Calculated properties

Within DD-r2SCANH, ZnTlAlSe2STe (space group P1) is found to have a computed band gap of 1.77 eV.

Within HSE12, BaCuAgVS4 (space group C2) (remark: doubtful) is found to have a computed band gap of 1.19 eV.

NbLaS4 (space group P2/c, no. 13) was studied in OFR2, where its computed band gap equals 1.00 eV.

AgRh2V (space group Ama2, no. 40) was studied in GGA-PBEsol, where its computed band gap equals 0.00 eV.

AsTeF (space group P6_3mc, no. 186) was studied in r2SCAN meta-GGA, where its computed band gap equals 1.44 eV.

Within HISS, ordered Al0.25In0.75O (space group Amm2, no. 38) is found to have a computed band gap of 2.98 eV.

Within DFT-LDA, InAu2 (space group I4/mcm, no. 140) is found to have a computed band gap of 0.00 eV.

Within HSEsol, Al2Zr (space group P6/mmm, no. 191) (-1.5% strain applied along the [1-100] axis) is found to have a computed band gap of 0.00 eV. Experimentally, unstrained Al2Zr (P63/mmc) has a band gap of 0 eV (a metal, no gap).

ordered TlOCl0.5I0.5 (space group Pmm2, no. 25) was studied in DFT-LDA, where its computed band gap equals 0.00 eV.

InYI4 (space group C2/m, no. 12) was studied in HSE06 hybrid DFT, where its computed band gap equals 1.77 eV.

La3MnSb (space group P4mm) was studied in HSE06 hybrid DFT, where its computed band gap equals 0.00 eV.

Within HSE06 hybrid DFT, ordered Hg0.4Zn0.6S0.2Se0.8 (space group R3m, no. 160) (with the lattice vectors of Cd2Zn3SSe4) is found to have a computed band gap of 0.97 eV.

Within HSE06 hybrid DFT, Al2GaSb3 (space group I-4m2, no. 119) (under 1.5 GPa) is found to have a computed band gap of 1.46 eV.

Au3MgB (space group Amm2, no. 38) (with the lattice vectors of MgRh3B) was studied in HSE06 hybrid DFT, where its computed band gap equals 0.00 eV.

Within r2SCAN+D3(BJ)-ATM, AsGa3N4 (space group R3m) is found to have a computed band gap of 0.00 eV.

MgCd3HgTe5 (space group R3m) was studied in r2SCAN0, where its computed band gap equals 1.94 eV.